GaAl3N4 [Pm, No. 6], (010) biaxial strain, ε = -2%; LDA; conduction-band effective mass 0.30 m0
BiSbSeTe2, two-dimensional crystal, +2% in-plane biaxial strain; rVV10; conduction-band effective mass 0.09 m0
Cd3BeS2Se2 [P3m1, No. 156]; PBE; conduction-band effective mass 0.13 m0
Ag2LiScCl6 [Fm-3m, No. 225], 6 GPa; TASK; conduction-band effective mass 0.43 m0
Ba2CaTi3O9 [P-3m1, No. 164]; r2SCAN; conduction-band effective mass 0.62 m0
Li2TaNbS6 [R3, No. 146]; PBE; conduction-band effective mass 0.54 m0
Mo2S3Se [P21/m, No. 11]; optB88-vdW (remark: doubtful); conduction-band effective mass 0.79 m0
WMoO6 [Amm2], +3% uniaxial strain along [010], other dimensions held; r2SCAN; conduction-band effective mass 0.53 m0
BaPbTiSnO6 [P42/mmc]; PBE; conduction-band effective mass 0.76 m0
SrAl2HfO6 [P-3m1]; PBE; conduction-band effective mass 1.39 m0
Mg3Al2O6 [R3m, No. 160]; PBEsol; conduction-band effective mass 0.34 m0
GaAlO3 [R3c, No. 161]; r2SCAN; conduction-band effective mass 0.36 m0
Li2TaNbO6 [R-3]; PBEsol; conduction-band effective mass 0.60 m0
PbTi2SnO6 [P4/mmm, No. 123]; PBE (remark: doubtful); conduction-band effective mass 0.68 m0
LiAgTa2O6 [R3, No. 146]; PBEsol; conduction-band effective mass 0.86 m0
Sc3AlO6 [R3, No. 146]; LDA; conduction-band effective mass 2.35 m0
Mg6ZnO7 [R-3m, No. 166]; PBEsol; conduction-band effective mass 0.42 m0
Ga2B3N4P [Imm2, No. 44], lattice parameters set to Al2B3N4P values; PBEsol; conduction-band effective mass 0.44 m0
ScGaO3 [Cm, No. 8], (010) biaxial strain, ε = -2.4%; r2SCAN; conduction-band effective mass 0.45 m0
Ge4STe3 [Pm, No. 6]; optB88-vdW (remark: doubtful); conduction-band effective mass 0.18 m0
Li2PbMgP2O8 [P-3, No. 147], lattice parameters set to Li2BaMgP2O8 values; revPBE+D3(BJ) (remark: doubtful); conduction-band effective mass 0.76 m0
marcasite-type FeP2 [Pnnm]; PBEsol (remark: doubtful); conduction-band effective mass 1.23 m0
PbZnS2 [R3m]; PBE; conduction-band effective mass 0.52 m0
rutile hafnia; PBEsol; conduction-band effective mass 0.72 m0